* L12 Pt₃Ni, -0.5% biaxial strain parallel to (001): MEAM (force field) E_strain 0.625 meV/atom, ⟨σ_∥⟩ (tension positive) -1.441 GPa
* ordered Hf₀.₅Ti₀.₅O₂ (Pmn2₁, No. 31), +1.5% biaxial strain parallel to (001): DFT (PBE) E_strain 2.546 meV/atom, ⟨σ_∥⟩ (tension positive) 1.449 GPa
* Zr2Mo5CrN8 (P2/m), +3.6% biaxial strain in the (001) plane, other dimensions held: PET-OMat-S (machine-learned potential) E_strain 44.60 meV/atom, ⟨σ_∥⟩ (tension positive) 17.62 GPa
* CdZnSn4O10 (Amm2), +2% biaxial strain in the (010) plane: DFT (PBEsol) E_strain 7.216 meV/atom, ⟨σ_∥⟩ (tension positive) 4.398 GPa